First-principles data

[r²SCAN+D3(BJ)-ATM+SOC] TiMoSi (Pnma), V substituting for Mo, 1 in 8: electronic density of states near the Fermi level (within about 0.4 eV) = 0.441 states/eV per atom
[r2SCAN] HfPd9Zn2 (P4/mmm, No. 123), substitutional Au impurity at the Pd site (Au_Pd) (site 3 of 4), 1 of 18 replaced: cell length a = 3.944 Å, c-axis lattice parameter = 11.65 Å, mean distance between the dopant and its 12 nearest neighbours = 2.775 Å, ΔV_atom/V_atom = 0.722 %